PBE gives B1 zirconium carbide (+4.5% uniaxial strain parallel to [001]) a min. optical phonon freq. at Γ (imag. as negative) of 297.1 cm⁻¹. PBEsol gives calcite-type scandium borate a min. optical phonon freq. at Γ (imag. as negative) of 175.2 cm⁻¹, an ε_∞ (isotropic average) of 3.954, a n_avg (long-wavelength limit, mean over directions) of 1.988 and an extraordinary minus ordinary refractive index of -0.096. As measured, it has a refractive index of 1.78 (calcite type, along c). PBEsol predicts that ordered AlP0.5As0.5 (space group R3m) (+2.4% biaxial strain in (0001), no Poisson relaxation) has a min. optical phonon freq. at Γ (imag. as negative) of 89.64 cm⁻¹ and an ε_∞ (isotropic average) of 9.104. PBEsol gives HfO2 (space group P42/nmc) (+1.6% uniaxial strain along [100]) a min. optical phonon freq. at Γ (imag. as negative) of -46.73 cm⁻¹, an ε_∞ (isotropic average) of 5.182 and a n_avg (long-wavelength limit, mean over directions) of 2.276. As measured, unstrained HfO2 (phase not stated) has an electronic permittivity of 4 (refractive index squared) and a refractive index of 1.95 (infrared). PET-OMAD-S+D3(BJ) (machine-learned potential) gives ordered ZnSe0.4Te0.6 (space group I-4m2) a min. optical phonon freq. at Γ (imag. as negative) of 41.10 cm⁻¹. PBEsol predicts that N3 Sc2 Y1 (space group Immm) has a min. optical phonon freq. at Γ (imag. as negative) of 148.0 cm⁻¹. PET-MAD-S 1.6 (machine-learned potential) gives B4 N3 P1 (space group Pmm2) a min. optical phonon freq. at Γ (imag. as negative) of 356.5 cm⁻¹. PET-OMat-S (machine-learned potential) predicts that Nb3 P4 V1 (space group Pmm2) has a min. optical phonon freq. at Γ (imag. as negative) of 149.3 cm⁻¹.